Computed values

rhombohedral GdAgO2 (R-3m, No. 166) by SevenNet-l3i5 (machine-learned potential) → elastic constant C44 9.77 GPa, Poisson's ratio (Hill average) 0.381